Calculated properties

Compound	Symmetry	Method	Remark	Result
Zn7PdTa16O48	Cmmm	r2SCANh	-	maximum local moment m_max 1.32 Bohr magnetons; net magnetization 0.03 T
La7MgMn4Fe3O24	R3	r2SCAN+U	-	maximum local moment m_max 3.87 Bohr magnetons; net magnetization 0.68 T; ferromagnetic stabilization energy relative to the lowest competing magnetic order 2 meV per magnetic atom
ZrNbRu2	Fm-3m	r2SCAN	the magnetic order is undecided	maximum local moment m_max 0.18 Bohr magnetons; net magnetization 0.05 T; abs(P(EF)) 41 %; ferromagnetic stabilization energy relative to the lowest competing magnetic order 1 meV per magnetic atom
PbFe7(SO4)8(OH)7·H2O	P1	r2SCAN+U+rVV10	-	maximum local moment m_max 4.04 Bohr magnetons; net magnetization 0.08 T; ferromagnetic stabilization energy relative to the lowest competing magnetic order -58 meV per magnetic atom
Mg2NiO3	C2/m	r2SCAN+U	-	maximum local moment m_max 1.69 Bohr magnetons; net magnetization 0.00 T; ferromagnetic stabilization energy relative to the lowest competing magnetic order -2 meV per magnetic atom
Zn2VO4	Imma	HSE06	-	maximum local moment m_max 0.78 Bohr magnetons; net magnetization 0.00 T; ferromagnetic stabilization energy relative to the lowest competing magnetic order -7 meV per magnetic atom
Cu5NiMn6O16	C2221	r2SCAN+U	-	maximum local moment m_max 3.01 Bohr magnetons; net magnetization 0.61 T; abs(P(EF)) 100 %; ferromagnetic stabilization energy relative to the lowest competing magnetic order -10 meV per magnetic atom
Ba3Ca2As3	P63/mcm	r2SCAN+rVV10	the magnetic order is undecided	maximum local moment m_max 0.07 Bohr magnetons; net magnetization 0.05 T